Computed values

| compound | symmetry | system | functional | result |
|---|---|---|---|---|
| In6SSe2Te6 | - | two-dimensional (2D) nanosheet, same cell size and shape as Sb6SSe2Te6 | PBE | DOS near E_F (about ±0.2 eV) 0.343 states/eV per atom |
| Al3RhN | Pm-3m | same cell size and shape as Fe3RhN | PBE | DOS near E_F (about ±0.2 eV) 0.268 states/eV per atom; shear modulus (VRH average) 63.01 GPa; modulus of elasticity (Hill average) 172.8 GPa; second-order elastic constant C11 272.7 GPa; second-order elastic constant C12 200.5 GPa; second-order elastic constant C44 91.44 GPa |